Computed values

O6Ti2V (P4_2/mnm), neutral O monovacancy (v_O) (site 2 of 2), calculated in a cell of 36 atoms
functional: OFR2
total spin magnetic moment of the cell: 6 μ_B
highest spin magnetic moment among all atomic sites: 1.332 μ_B

ferroelectric LiO3Ta, Cd replacing Ta (Cd_Ta), 1 out of 8
functional: r²SCAN+rVV10
total spin magnetic moment of the cell: 1 μ_B
highest spin magnetic moment among all atomic sites: 0.316 μ_B

CaSnP2O8 (C2/m), Sb substituting for Sn, 1 in 4
functional: PBEsol
total spin magnetic moment of the cell: 1 μ_B
highest spin magnetic moment among all atomic sites: 0.208 μ_B

Li3VOF5 (P1), Fe substituting for V, 1 in 4
functional: PBEsol
total spin magnetic moment of the cell: 7 μ_B
highest spin magnetic moment among all atomic sites: 3.520 μ_B

stannite Cu2HgSiTe4 (I-42m), Mo substituting for Si, 1 in 5
functional: r2SCAN
total spin magnetic moment of the cell: 2 μ_B
highest spin magnetic moment among all atomic sites: 1.582 μ_B

MnO6Sb2 (P-31m), Bi replacing Sb (Bi_Sb), doped with 25% bismuth
functional: r2SCAN
total spin magnetic moment of the cell: 10 μ_B
highest spin magnetic moment among all atomic sites: 4.444 μ_B

La2O4Sr (Fd-3m), Ba replacing La (Ba_La), 1 out of 8
functional: PBEsol
total spin magnetic moment of the cell: 0.974 μ_B
highest spin magnetic moment among all atomic sites: 0.149 μ_B

Cu6Se8SnW (F-43m), Mn replacing Cu (Mn_Cu), 1 out of 24
functional: HSE06
total spin magnetic moment of the cell: 4 μ_B
highest spin magnetic moment among all atomic sites: 4.198 μ_B

InNi3 (P6_3/mmc), As replacing Ni (As_Ni), 1 out of 18
functional: r²SCAN+rVV10
remark: doubtful
total spin magnetic moment of the cell: 0.000 μ_B

orthorhombic O4PV (Cmcm), Sn replacing P (Sn_P), 1 out of 6
functional: r²SCAN+D3(BJ)
remark: not the ground state
total spin magnetic moment of the cell: 11 μ_B
highest spin magnetic moment among all atomic sites: 1.646 μ_B

Ba2Lu2O5 (P4/mmm), Zr replacing Lu (Zr_Lu), 1 out of 8
functional: mBEEF
total spin magnetic moment of the cell: 1 μ_B
highest spin magnetic moment among all atomic sites: 0.094 μ_B

CoCuIn2 (P4/mmm), neutral Co monovacancy (V_Co), calculated in a cell of 32 atoms
functional: r²SCAN+rVV10
remark: doubtful
total spin magnetic moment of the cell: 0.830 μ_B

Li2S4ThTl2 (C2/m), Bi replacing S (Bi_S) (next to 1 Li), 1 out of 16
functional: r2SCAN
total spin magnetic moment of the cell: 1 μ_B
highest spin magnetic moment among all atomic sites: 0.364 μ_B

Sr3TiO5 (I4/mcm), Na substituting for Sr (10-fold site), 1 in 12
functional: r2SCAN
total spin magnetic moment of the cell: 1 μ_B
highest spin magnetic moment among all atomic sites: 0.248 μ_B

Ba2MgSeO6 (Fm-3m), neutral H interstitial, 40-atom cell
functional: HLE17
total spin magnetic moment of the cell: 1 μ_B
highest spin magnetic moment among all atomic sites: 0.170 μ_B

chalcopyrite As2SiZn (I-42d), Ir replacing Si (Ir_Si), 1 out of 8
functional: r²SCAN+D3(BJ)-ATM
remark: doubtful
total spin magnetic moment of the cell: 0.999 μ_B
highest spin magnetic moment among all atomic sites: 0.308 μ_B

Mo3S5Te, I replacing S (I_S) (site 3 of 5) in a sheet, 1 out of 15
functional: r2SCAN
total spin magnetic moment of the cell: 1 μ_B
highest spin magnetic moment among all atomic sites: 0.418 μ_B

BMg3N3 (P4/mmm), Si replacing B (Si_B), 1 out of 8
functional: PBEsol
remark: doubtful
total spin magnetic moment of the cell: 0.328 μ_B
highest spin magnetic moment among all atomic sites: 0.105 μ_B

Bi2Pb2Po2S3 (P-3m1), neutral native Po interstitial (Po_i), calculated in a cell of 36 atoms
functional: HSE06
remark: doubtful
total spin magnetic moment of the cell: 0.500 μ_B
highest spin magnetic moment among all atomic sites: 0.112 μ_B

sulvanite-type Cu3VTe4 (P-43m), W substituting for V, 1 in 4
functional: PBEsol
remark: doubtful: the moment doesn't fit the electron count, so bands are partly filled on this k-mesh
total spin magnetic moment of the cell: 0.703 μ_B
highest spin magnetic moment among all atomic sites: 0.237 μ_B

O11SrTa4 (P6_322), Ca replacing Ta (Ca_Ta) (site 2 of 2), 1 out of 8
functional: MS0
total spin magnetic moment of the cell: 3.004 μ_B
highest spin magnetic moment among all atomic sites: 0.441 μ_B

ordered InP0.4Sb0.6 (Cm), Sn replacing In (Sn_In) (site 3 of 5), 1 out of 15
functional: PBEsol
remark: doubtful
total spin magnetic moment of the cell: 0.107 μ_B
highest spin magnetic moment among all atomic sites: 0.016 μ_B

thortveitite-type In2Ge2O7 (C2/m), Pt substituting for In, 1 in 6
functional: mBEEF
total spin magnetic moment of the cell: 1 μ_B
highest spin magnetic moment among all atomic sites: 0.630 μ_B

Ba2O6PdZr (Fm-3m), Ta replacing Zr (Ta_Zr), 1 out of 4
functional: HSE06
remark: doubtful
total spin magnetic moment of the cell: 0.250 μ_B
highest spin magnetic moment among all atomic sites: 0.069 μ_B